Calculated properties

compound, case, theory, remark, "reactant-complex free energy at 25 °C, referenced to the free reactants [kJ mol⁻¹]", "ΔG(INT) relative to isolated reactants (bond unbroken, new metal-bound group other than H₂O, T = 25 °C) [kJ mol⁻¹]", "relative free energy of TS2 at 25 °C (Ga-N cleavage, separated reactants taken as zero) [kJ mol⁻¹]", Gibbs free energy of the product complex relative to the separated reactants at 25 °C [kJ mol⁻¹]
the aqueous cleavage of the Ga-N bond of Ga(OH)2(H2O)-NHGa(OH)2(H2O) (a cluster model of GaN) by HCl, "3 further explicit waters, etchant at 1 mol/L, its parts already together, a path on which the metal first binds the new group", ωB97M-V/SMD//B3LYP-D4, "this method missed its lab check; includes the metal's uptake of water; the metal may hold too few waters; forms with a further bridge, which can be much lower, were left out", -22.5, -53.0, 1.3, -62.8